Simulation summary

formula	symmetry	method	calculated energy band gap [eV]
MgGeSbAs	I2$_1$2$_1$2$_1$	DFT (r2SCAN)	0.69